First-principles data

Formula, Space group, System, Functional, Remark, Result
orthorhombic Pb3ZrHf2O9, Cmmm, -, LDA, doubtful: it includes the strain energy of another functional's geometry, energy of formation -2.8 eV per atom
SnSSe, -, "sheet, biaxial strain ε_∥ = -0.8%", PET-MAD-S 1.6 (machine-learned potential), without LO-TO splitting, top optical phonon 338 cm⁻¹
rhombohedral MgZn5O6, R3, -, SevenNet-0 (machine-learned potential), -, bulk modulus 131 GPa
rock salt lead monoselenide, Fm-3m, +1.6% axial strain in the [110] direction, LDA, -, lowest optical phonon at the zone centre (negative if imaginary) 27.71 cm⁻¹
tetragonal ordered W0.5Mo0.5O3, P4212, -, PBE, doubtful: the gap is so narrow that the bands may be inverted, mean electron mass 0.15 electron masses
rhombohedral LaSbAl2O6, R3, -, PBEsol, -, energy of formation -2.8 eV per atom
PbSnCl4, C2/m, -, WC, doubtful, hole mass (harmonic mean over directions) 3.363 m_e
trigonal Ga6SbAs5, P3m1, +1.5% isotropic strain within the (11-20) plane, SevenNet-l3i5 (machine-learned potential), -, volume 25 Å³ per atom
rhombohedral elemental antimony, -, "(0001) biaxial strain, ε_∥ = +2%, ε_⊥ = 0", PBE+D3, -, lowest optical phonon at the zone centre (negative if imaginary) 93.48 cm⁻¹
Ag2CuAl, P4/mmm, at 16 GPa, EAM (force field), -, volume 14 Å³ per atom
tetragonal TiNiAl2, I4/mmm, -, PBE, -, density of states within about 0.2 eV of the Fermi level 1.030 states/eV per atom; mean Fermi velocity 2.171 10⁵ m/s; spin polarisation near the Fermi level 13.86 %; largest spin moment on one atom 0.677 μB
Li2Co3NbO8, R-3m, -3% uniaxial strain along [1-100], PET-MAD-S 1.6+D3(BJ) (machine-learned potential), -, volume 9 Å³ per atom